DFT results

[DFT-r2SCAN] manganese bismuth (MnBi) (P4/mmm): shear modulus μ = 15 GPa, Young's modulus of elasticity = 40 GPa